Computed values

r²SCAN+rVV10 gives Ga<sub>2</sub>TeS in R-3m, rhombohedral an electronic density of states near the Fermi level (within about 0.2 eV) of 0.439 states/eV per atom and a mean magnitude of the group velocity on the Fermi surface of 8.222 10⁵ m/s.

DFT-PBEsol gives GeBiGaSe4 in I-4m2 an electronic density of states near the Fermi level (within about 0.2 eV) of 0.302 states/eV per atom.

DFT (LDA) gives RuFe in R-3m, rhombohedral (remark: not the ground state) an electronic density of states near the Fermi level (within about 0.2 eV) of 1.535 states/eV per atom, a mean magnitude of the group velocity on the Fermi surface of 3.503 10⁵ m/s, a degree of spin polarisation around E<sub>F</sub> of -6.67 % and a max. atomic spin moment m<sub>s</sub> of 1.395 μB.

revPBE gives C15 HfZn<sub>2</sub> in Fd-3m, cubic (shear strain of +3% between the [001] and [110] directions) an electronic density of states near the Fermi level (within about 0.2 eV) of 1.102 states/eV per atom.